First-principles data

compound  space group  functional  result
YMgCuP$_2$  P3m1, No. 156  r2SCAN  elastic stiffness C11 177 GPa; elastic stiffness C12 48.0 GPa; elastic stiffness C13 47.4 GPa; elastic stiffness C33 86.6 GPa; elastic stiffness C44 48.9 GPa; elastic stiffness C14 5.7 GPa
Sc$_4$C$_3$  I$\bar{4}$3d, No. 220  r2SCAN  elastic stiffness C11 223 GPa; elastic stiffness C12 66.5 GPa; elastic stiffness C44 65.5 GPa
SiC  P63mc  r2SCAN  elastic stiffness C11 525 GPa; elastic stiffness C12 110 GPa; elastic stiffness C13 51.8 GPa; elastic stiffness C33 576 GPa; elastic stiffness C44 174 GPa
half-Heusler DyPtSb  -  r2SCAN  elastic stiffness C11 181 GPa; elastic stiffness C12 75.2 GPa; elastic stiffness C44 54.7 GPa
Ag3AuS2  R32  r2SCAN  elastic stiffness C11 66.6 GPa; elastic stiffness C12 52.0 GPa; elastic stiffness C13 34.9 GPa; elastic stiffness C33 58.8 GPa; elastic stiffness C44 1.6 GPa; elastic stiffness C14 -1.4 GPa
Dy$_3$CuSiSe$_7$  P6$_3$, No. 173  r2SCAN  elastic stiffness C11 114 GPa; elastic stiffness C12 38.9 GPa; elastic stiffness C13 48.0 GPa; elastic stiffness C33 66.6 GPa; elastic stiffness C44 33.3 GPa
Sm$_3$Au$_3$Sb$_4$  I$\bar{4}$3d, No. 220  r2SCAN+rVV10 and r2SCAN  elastic stiffness C11 148 GPa; elastic stiffness C12 60.6 GPa; elastic stiffness C44 48.2 GPa
Ba$_2$Si$_5$N$_8$  Pmn2$_1$, No. 31  r2SCAN  elastic stiffness C11 364 GPa; elastic stiffness C12 76.6 GPa; elastic stiffness C13 80.8 GPa; elastic stiffness C22 322 GPa; elastic stiffness C23 124 GPa; elastic stiffness C33 317 GPa
CaAu2F12  C2  r2SCAN+rVV10 and r2SCAN  elastic stiffness C11 26.7 GPa; elastic stiffness C12 14.5 GPa; elastic stiffness C13 16.0 GPa; elastic stiffness C22 28.3 GPa; elastic stiffness C23 13.7 GPa; elastic stiffness C33 39.8 GPa
Sr$_3$La(CN$_2$)$_2$F$_5$  Cm, No. 8  r2SCAN  elastic stiffness C44 36.1 GPa; elastic stiffness C55 34.9 GPa; elastic stiffness C66 18.9 GPa; elastic stiffness C15 0.6 GPa; elastic stiffness C25 5.9 GPa; elastic stiffness C35 1.3 GPa
TiSnO$_4$  I4$_1$md, No. 109  r2SCAN  elastic stiffness C11 443 GPa; elastic stiffness C12 14.0 GPa; elastic stiffness C13 161 GPa; elastic stiffness C33 451 GPa; elastic stiffness C44 108 GPa; elastic stiffness C66 40.9 GPa
Mg2CdS3  Fdd2  r2SCAN  elastic stiffness C44 29.4 GPa; elastic stiffness C55 29.5 GPa; elastic stiffness C66 10.7 GPa
MgAl$_6$O$_{10}$  Cm, No. 8  r2SCAN  elastic stiffness C46 -45.5 GPa
BaGeTeO6  P312  r2SCAN  elastic stiffness C11 233 GPa; elastic stiffness C12 99.8 GPa; elastic stiffness C13 54.1 GPa; elastic stiffness C33 133 GPa; elastic stiffness C44 38.4 GPa; elastic stiffness C15 -18.7 GPa
cubic ZrOS  -  r2SCAN  elastic stiffness C11 217 GPa; elastic stiffness C12 106 GPa; elastic stiffness C44 60.4 GPa
AgAlTeSe  I2$_1$2$_1$2$_1$, No. 24  r2SCAN+rVV10 and r2SCAN  elastic stiffness C11 67.8 GPa; elastic stiffness C12 45.6 GPa; elastic stiffness C13 46.1 GPa; elastic stiffness C22 73.0 GPa; elastic stiffness C23 48.5 GPa; elastic stiffness C33 63.0 GPa